| compound | space group | case | functional | remark | result |
|---|---|---|---|---|---|
| cuprite Cu2O | - | Cl-H pair (Cl(O)–H(i)) | HSE06 | - | (2-/-) defect level above the top of the valence band 1.92 eV; (2-/-) defect level below the bottom of the conduction band 0.11 eV |
| rhombohedral GaAl7O12 | R-3 | missing O atom, site 18f at 0.0 0.16 0.25 | r²SCAN with HSE06 band edges | further charges may be stable | zero-phonon line energy E_ZPL for capture of an electron by the defect with charge +2 3.96 eV; lattice reorganization energy λ (e⁻ capture, initial q = +2) 1.53 eV; average vibrational quantum for electron capture by a centre of charge +2 70 meV; S (Huang–Rhys, lower bound) for e⁻ capture at q = +2 21.9; classical nonradiative multiphonon (NMP) barrier for electron capture in charge state +2 0.96 eV; PL peak position for radiative electron capture by the +2 charge state 2.43 eV |
| cubic Y2O3 | - | Si-Si pair (Si(Y)–Si(Y)) | HSE06 | the host may rearrange around Si_Y–Si_Y(+4) | binding energy (energy released on pairing) for (Si(Y)–Si(Y))^•••• from Si(Y)^•• + Si(Y)^•• 0.23 eV |
| W0.381Mo0.619S2 | P63/mmc | random substitutional alloy | r²SCAN+rVV10 | - | ΔEf -0.96 eV/atom |